an isolated pair of neutral Si and Tc atoms, lowest electronic state found, relative to the separate atoms | scalar-relativistic Hartree-Fock (remark: not checked against measurements) | interatomic potential at 1.8 Å: 2.383 eV | interatomic potential at 2 Å: 0.212 eV
an isolated pair of neutral H and N atoms, lowest electronic state found, relative to the separate atoms | scalar-relativistic PBE0 (remark: not checked against measurements) | interatomic potential at 0.05 Å: 1540.1 eV | interatomic potential at 0.07 Å: 1000.4 eV | interatomic potential at 0.1 Å: 616.5 eV | interatomic potential at 0.125 Å: 447.8 eV | interatomic potential at 0.15 Å: 340.4 eV | interatomic potential at 0.2 Å: 212.7 eV
free pair of neutral lithium and molybdenum atoms, lowest electronic state found, relative to the separate atoms | scalar-relativistic CCSD(T) (remark: not checked against measurements) | interatomic potential at 0.1 Å: 8638.4 eV | interatomic potential at 0.125 Å: 5963.3 eV | interatomic potential at 0.15 Å: 4313.5 eV | interatomic potential at 0.2 Å: 2514.8 eV | interatomic potential at 0.25 Å: 1632.7 eV | interatomic potential at 0.3 Å: 1124.9 eV
free pair of neutral calcium and chromium atoms, lowest electronic state found, relative to the separate atoms | scalar-relativistic MP2 (remark: not checked against measurements; far from CCSD(T), as second order isn't enough) | interatomic potential at 1.3 Å: 18.04 eV | interatomic potential at 1.4 Å: 11.88 eV | interatomic potential at 1.8 Å: 3.508 eV
an isolated pair of neutral Ru and I atoms, lowest electronic state found, relative to the separate atoms | scalar-relativistic ωB97M-V (remark: not checked against measurements) | interatomic potential at 2.4 Å: -2.886 eV
an isolated pair of neutral In and Sb atoms, lowest electronic state found, relative to the separate atoms | scalar-relativistic PBE0 (remark: not checked against measurements) | interatomic potential at 1.4 Å: 48.73 eV | interatomic potential at 1.5 Å: 31.80 eV | interatomic potential at 1.6 Å: 20.69 eV | interatomic potential at 1.8 Å: 8.341 eV | interatomic potential at 2 Å: 2.785 eV | interatomic potential at 2.2 Å: 0.281 eV
an isolated pair of neutral Cd and Te atoms, lowest electronic state found, relative to the separate atoms | scalar-relativistic r2SCAN (remark: not checked against measurements) | interatomic potential at 1.4 Å: 48.20 eV | interatomic potential at 1.5 Å: 31.27 eV | interatomic potential at 1.6 Å: 20.19 eV | interatomic potential at 1.8 Å: 7.920 eV | interatomic potential at 2 Å: 2.449 eV | interatomic potential at 2.2 Å: 0.133 eV
free pair of neutral krypton and lutetium atoms, lowest electronic state found, relative to the separate atoms | scalar-relativistic Hartree-Fock (remark: not checked against measurements) | interatomic potential at 0.35 Å: 8750.9 eV | interatomic potential at 0.4 Å: 5957.8 eV | interatomic potential at 0.45 Å: 4197.8 eV | interatomic potential at 0.5 Å: 3026.2 eV | interatomic potential at 0.6 Å: 1593.0 eV | interatomic potential at 0.7 Å: 889.2 eV
free pair of neutral carbon and tungsten atoms, lowest electronic state found, relative to the separate atoms | scalar-relativistic CCSD(T) (remark: not checked against measurements; lacks spin-orbit coupling, which matters here) | interatomic potential at 0.8 Å: 123.1 eV | interatomic potential at 0.9 Å: 70.07 eV | interatomic potential at 1 Å: 39.32 eV | interatomic potential at 1.1 Å: 20.81 eV | interatomic potential at 1.2 Å: 9.445 eV | interatomic potential at 1.3 Å: 2.545 eV
free pair of neutral nitrogen and platinum atoms, lowest electronic state found, relative to the separate atoms | scalar-relativistic ωB97M-V (remark: not checked against measurements) | interatomic potential at 0.5 Å: 832.6 eV | interatomic potential at 0.6 Å: 457.4 eV | interatomic potential at 0.7 Å: 252.8 eV
free pair of neutral hydrogen and sulfur atoms, lowest electronic state found, relative to the separate atoms | scalar-relativistic CCSD(T) (remark: not checked against measurements) | interatomic potential at 0.05 Å: 3331.5 eV | interatomic potential at 0.07 Å: 2141.2 eV | interatomic potential at 0.1 Å: 1286.5 eV | interatomic potential at 0.125 Å: 908.7 eV | interatomic potential at 0.15 Å: 671.7 eV | interatomic potential at 0.2 Å: 405.1 eV
an isolated pair of neutral Be and Rh atoms, lowest electronic state found, relative to the separate atoms | scalar-relativistic r2SCAN (remark: not checked against measurements) | interatomic potential at 0.9 Å: 45.72 eV | interatomic potential at 1 Å: 26.69 eV | interatomic potential at 1.1 Å: 15.42 eV | interatomic potential at 1.2 Å: 8.710 eV | interatomic potential at 1.3 Å: 4.203 eV | interatomic potential at 1.4 Å: 1.236 eV